{"compound": "reactant complex (RC) of the gas-phase OAT reaction MoBr₄ + N₂O → MoOBr₄ + N₂", "system": "triplet", "method": "ωB97X-D3(BJ)", "N-O distance (bond that the reaction breaks) [Å]": 1.19, "N-O Mayer bond order (bond that the reaction breaks)": 1.48, "Mo-O distance (bond that the reaction forms) [Å]": 2.56, "Mo-O Mayer bond order (bond that the reaction forms)": 0.16}